First-principles data

* Ba2SrCu3O6 (C2/m, No. 12), +0.8% (100) biaxial strain: PET-OMAD-S (machine-learned potential) lowest ω_opt(Γ) (< 0 if imaginary) 100.6 cm⁻¹
* Y4P3Se (I4/mmm, No. 139): SevenNet-0 (machine-learned potential) formation energy from the elements -1.72 eV atom⁻¹
* InAlSe2 (C2/c): DFT-r2SCAN electron effective mass m* 0.26 m_e
* TiCd2Sn (P4/mmm, No. 123): LAK formation energy from the elements 0.06 eV atom⁻¹
* In4P3Sb (Pmm2): PET-OMAD-S (machine-learned potential) volume 27.4 Å3/atom
* ordered TiTa0.5Nb0.5Ge (P-4m2, No. 115): DFT-PBEsol density of states within about 0.2 eV of the Fermi energy 0.586 states/eV per atom, Drude plasma energy ħω_p averaged over directions 3.899 eV, unscreened plasma energy in the basal plane 4.339 eV, ωp ∥ c 2.821 eV, orientationally averaged ρλ figure of merit 14.99 10⁻¹⁶ Ω m², product of resistivity and electron mean free path in the ab plane 13.05 10⁻¹⁶ Ω m²
* CsKLuInCl6 (R3): DFT-PBEsol (remark: without LO-TO splitting) highest-frequency Γ mode without LO–TO splitting 270 cm⁻¹
* Sn6SiO8 (F-43m, No. 216), strained +2.25% in shear between [110] and [001]: DFT-PBEsol strain energy 0.790 meV/atom, τ 0.626 GPa
* Na2PbCdCl6 (R3, No. 146): vdW-DF-cx theoretical minimum vertical band gap 3.667 eV
* In5Ga2P7 (I-4m2, No. 119), constrained to the In5Ga2As7 lattice: DFT-r2SCAN (remark: without LO-TO splitting) highest-frequency Γ mode without LO–TO splitting 317 cm⁻¹
* Cs2Rb2NaAg3S4 (Fmm2, No. 42): PET-OMat-S (machine-learned potential) lowest ω_opt(Γ) (< 0 if imaginary) 30.73 cm⁻¹
* Ga5PAsSb3 (R3m), on the lattice of Al5PAsSb3: DFT-r2SCAN average nearest-neighbor distance ⟨dNN⟩ 2.517 Å, mean distance d_avg of the 4 nearest atoms from the Ga site 2.575 Å
* Na3HF2 (P-3m1, No. 164): PET-MAD-S 1.6 (machine-learned potential) volume 12.5 Å3/atom
* Sr2Pd3In (R-3m, No. 166): DFT-PBEsol formation energy from the elements -0.64 eV atom⁻¹
* Sc3Au2Cu (P4/mmm, No. 123): DFT-PBEsol bulk elastic modulus 110 GPa
* Sr3SSe2 (P-3m1, No. 164): DFT-HSE06 theoretical energy gap 3.14 eV